DFT results

We ran DFT (r2SCAN) on Na₄CdH₆ in Cc, #9 and found that its me* at 2° from c is 0.95 mₑ, its conduction-band effective mass 2° off the bc-plane normal is 2.0 mₑ and its electron effective mass along b is 2.3 mₑ.
We ran r²SCAN+rVV10 on PbCdGe₂Cl₈ in P1̄, #2 and found that its electron effective mass along a direction 9° from [11̄0] is 0.40 mₑ, its electron effective mass along a direction 14° from [111] is 1.2 mₑ and its electron effective mass along a direction 7° from [111̄] is 1.6 mₑ.
When NaIn₂TiI₆ in P1, #1 is calculated with r²SCAN+U+rVV10, the electron effective mass along a direction 14° from [101̄] is 3.2 mₑ, the effective mass of electrons (15° from the normal to the a–c plane) is 4.4 mₑ and the electron effective mass along a direction 20° from [101] is 9.5 mₑ.
When Zn₂V₃O₈ in C2/m, #12 is calculated with r²SCAN+U, the conduction-band effective mass at 5° from the normal to the (001) plane is 3.1 mₑ, the electron effective mass along a direction 5° from [100] is 32 mₑ and the electron effective mass along b is 32 mₑ.
We ran DFT (r2SCAN) on K₃Na₃HgF₈ in R3̄m, #166 and found that its conduction-band effective mass parallel to the ab plane is 0.89 mₑ and its me* along c is 0.96 mₑ.
When Li2Cu2PoO6 in C2/m is calculated with DFT (r2SCAN), the electron effective mass along b is 0.63 mₑ, the electron effective mass perpendicular to the ab plane is 0.83 mₑ and the electron mass parallel to the a-axis is 1.9 mₑ.
We ran r²SCAN+rVV10 on KLiIrCl₆ in P3̄1c, #163 and found that its conduction-band effective mass parallel to the ab plane is 11 mₑ and its me* along c is 25 mₑ.
We ran r²SCAN+U on MgGaCrO₄ in P4₁22, #91 and found that its conduction-band effective mass parallel to the ab plane is 0.65 mₑ and its me* along c is 0.73 mₑ.
We ran DFT (r2SCAN) on Li₄CuTaO₆ in C2, #5 and found that its electron effective mass along b is 9.7 mₑ and its electron effective mass along a direction 2° from [100] is 11 mₑ.
When lutetium digermanate (Lu₂Ge₂O₇) in C2/m, #12 is calculated with DFT (r2SCAN), the me* at 33° from c is 0.38 mₑ, the conduction-band effective mass 33° off the bc-plane normal is 0.44 mₑ and the electron effective mass along b is 0.44 mₑ.
We ran r²SCAN+rVV10 on C₈H₁₂N₆O₃ in P1̄, #2 and found that its electron mass parallel to the a-axis is 1.6 mₑ and its electron effective mass along a direction 4° from [011̄] is 9.2 mₑ.
We ran r²SCAN+rVV10 on Tl₅I₂Br₃ in C2/m, #12 and found that its electron effective mass along a direction 2° from [100] is 0.34 mₑ and its effective mass of electrons in the plane perpendicular to that direction is 0.29 mₑ.
We ran r²SCAN+rVV10 on Cs₃Sr₂Br₅Cl₂ in I4/mmm, #139 and found that its conduction-band effective mass parallel to the ab plane is 0.41 mₑ and its me* along c is 0.45 mₑ.
When K₂AgPuCl₈ in P2/m, #10 is calculated with r²SCAN+rVV10, the electron effective mass along b is 0.56 mₑ and the electron effective mass along a direction 18° from [101] is 13 mₑ.
When C₁₉H₁₅NO₂ in P1̄, #2 is calculated with r²SCAN+rVV10, the electron effective mass along a direction 8° from [11̄1] is 3.1 mₑ, the electron effective mass along a direction 4° from [11̄1̄] is 4.8 mₑ and the electron effective mass along a direction 5° from [110] is 7.1 mₑ.
When RbTmBeS₃ in Cmcm, #63 is calculated with DFT (r2SCAN), the electron mass parallel to the a-axis is 0.32 mₑ, the electron effective mass along b is 1.2 mₑ and the me* along c is 1.2 mₑ.
When SnGeTe₂ in Pm, #6 is calculated with r²SCAN+rVV10, the conduction-band effective mass 2° off the bc-plane normal is 0.14 mₑ, the electron effective mass along b is 0.18 mₑ and the me* at 2° from c is 0.36 mₑ.
When AcIBr₂ in Cmcm, #63 is calculated with r²SCAN+rVV10, the electron mass parallel to the a-axis is 0.54 mₑ, the electron effective mass along b is 0.57 mₑ and the me* along c is 0.70 mₑ.
When Tl₄CeTe₄ in C2/m, #12 is calculated with r²SCAN+rVV10, the electron effective mass along b is 20 mₑ.
When manganese(II) metasilicate (MnSiO₃) in P2₁/c, #14 is calculated with r²SCAN+U, the me* at 20° from c is 0.44 mₑ, the electron effective mass along b is 0.46 mₑ and the conduction-band effective mass 20° off the bc-plane normal is 0.48 mₑ.
When C₁₆H₁₃F₆N₅O in P1, #1 is calculated with r²SCAN+rVV10, the conduction-band effective mass at 15° to the b direction is 1.6 mₑ and the conduction-band effective mass 15° off the bc-plane normal is 2.2 mₑ.
We ran DFT (r2SCAN) on RbAgCO₃ in Ibca, #73 and found that its me* along c is 1.3 mₑ, its electron effective mass along b is 2.2 mₑ and its electron mass parallel to the a-axis is 4.1 mₑ.
We ran DFT (r2SCAN) on HgGaF₆ in P1̄, #2 and found that its electron effective mass along a direction 18° from [011] is 2.1 mₑ, its electron effective mass along a direction 14° from [111̄] is 3.9 mₑ and its effective mass of electrons (16° from the normal to the a–c plane) is 44 mₑ.
We ran DFT (r2SCAN) on LiMo₂SbO₈ in C2/c, #15 and found that its me* along c is 1.4 mₑ and its electron effective mass along b is 4.5 mₑ.
When Ti₂V(PO₄)₃ in R3̄c, #167 is calculated with r²SCAN+U, the me* along c is 3.2 mₑ.
We ran DFT (r2SCAN) on Ag₂Cr₂SnS₆ in C2/m, #12 and found that its me* at 15° from c is 2.6 mₑ, its electron effective mass along b is 2.6 mₑ and its conduction-band effective mass 15° off the bc-plane normal is 4.7 mₑ.
When MnSbTe₂I in C2/m, #12 is calculated with r²SCAN+rVV10, the electron effective mass along b is 0.30 mₑ, the electron effective mass along a direction 17° from [101] is 0.56 mₑ and the conduction-band effective mass at 20° from the normal to the (001) plane is 0.63 mₑ.
We ran r²SCAN+rVV10 on HgGeS₃ in P1̄, #2 and found that its electron effective mass along a direction 7° from [11̄1] is 0.48 mₑ, its electron effective mass along a direction 26° from [101̄] is 0.77 mₑ and its conduction-band effective mass at 12° to the b direction is 3.1 mₑ.
When Rb3TlTe2 in Ibam is calculated with r²SCAN+rVV10, the electron effective mass along b is 0.74 mₑ, the me* along c is 0.80 mₑ and the electron mass parallel to the a-axis is 2.4 mₑ.
When RbAgI4 in C2/m is calculated with r²SCAN+rVV10, the electron effective mass along a direction 2° from [101] is 0.19 mₑ, the electron effective mass along b is 4.9 mₑ and the electron effective mass along a direction 12° from [101̄] is 6.6 mₑ.
When BaZnMnSe₃ in Cmcm, #63 is calculated with r²SCAN+rVV10, the electron mass parallel to the a-axis is 0.29 mₑ, the electron effective mass along b is 0.91 mₑ and the me* along c is 1.3 mₑ.
When RbScHBP2O9 in P-1 is calculated with DFT (r2SCAN), the electron effective mass along a direction 5° from [11̄0] is 20 mₑ and the me* at 7° from c is 32 mₑ.